Calculated properties

Ge–As–Se glass (46 at.% Ge, 18 at.% As and 36 at.% Se) by r2SCAN+rVV10 (remark: a learned potential made the glass; this method failed its lab check; its conductivities tend to be low) => Allen-Feldman thermal conductivity at 300 K 0.202 W/(m K), thermal diffusivity at 300 K 0.135 mm²/s
an amorphous solid of 69.1% In2O3, 14.1% SnO2, 16.7% ZnO by moles by r2SCAN+rVV10 (remark: a learned potential made the glass; this method failed its lab check; its conductivities tend to be low) => Allen-Feldman thermal conductivity at 300 K 0.804 W/(m K), thermal diffusivity at 300 K 0.321 mm²/s
InGaSiOx glass (In:Ga:Si = 71:19:10) by r2SCAN+rVV10 (remark: a learned potential made the glass; this method failed its lab check; its conductivities tend to be low) => Allen-Feldman thermal conductivity at 300 K 0.732 W/(m K), thermal diffusivity at 300 K 0.297 mm²/s
Si-Ba-Y-O-N glass (cation ratio Si:Ba:Y = 73:21:6, N/(N+O) = 0.6) by r2SCAN+rVV10 (remark: a learned potential made the glass; this method failed its lab check; its conductivities tend to be low) => Allen-Feldman thermal conductivity at 300 K 0.721 W/(m K), thermal diffusivity at 300 K 0.388 mm²/s